Calculated properties

Crystal	Case	Method	Remark	Partial charge of the attacked lanthanum from Bader analysis [e]	Bader charge on the leaving O atom [e]
a-LaAlO3	reaction La-O + CH3OH → La-OCH3 + H-O of one molecule with one La-O bond, at one 2.45 Å bond picked for a low transition state, with the attacked La bonded to 7 O, and the leaving O to 1 Al and 2 La at angles of 96° and 122° to the bond, before the molecule comes	r2SCAN+rVV10	a learned potential made the glass	2.19	-1.51